Simulation summary

FeZrBr6 in C2/c, no. 15 was studied in HSE06, where its sizes of the largest moments within atomic spheres (Fe) equals 3.64 μB. Within r2SCAN, BaGaSi in P-6m2, no. 187 is found to have a mean Bader charge (Ba) of 1.17 e, a mean Bader charge (Ga) of -0.37 e and a mean Bader charge (Si) of -0.80 e. Tb4ZrAl15 in R-3m, no. 166 was studied in r2SCAN, where its resistivity times mean free path along worst axis equals 29.3 ×10⁻¹⁶ Ω m². LiBiO2 in P4/nmm was studied in r²SCAN+rVV10, where its distance to the next valence band equals 0.00 eV. Sr5In2P6 in Pbam, no. 55 was studied in r²SCAN+rVV10, where its gap slope with pressure equals 10.6 meV/GPa, its calculated gap slope with log volume equals -0.56 eV, its calculated least direct gap slope with log volume equals -0.56 eV and its hydrostatic bulk modulus equals 53.2 GPa. Within r2SCAN, Ti2AuGa3 in Imm2, no. 44 is found to have a nearest neighbours (Ga–Ga) of 2.48 Å, a nearest neighbours (Au–Ga) of 2.50 Å and a nearest neighbours (Ti–Ga) of 2.86 Å. Within r2SCAN, the 119Sn Mössbauer spectrum of MgRh4Zn2Sn in R-3m is found to have an isomer shift against CaSnO3 or SnO2 (Sn) of 1.31 mm/s, a quadrupole splitting (Sn) of 0.10 mm/s, a field gradient Vzz (Sn) of -1.16 ×10²¹ V/m² and a field gradient's asymmetry (Sn) of 0.00. Rb2CeCrO4 in P-3m1, no. 164 was studied in r²SCAN+U, where its magnetic moment equals 0.5 μB/atom.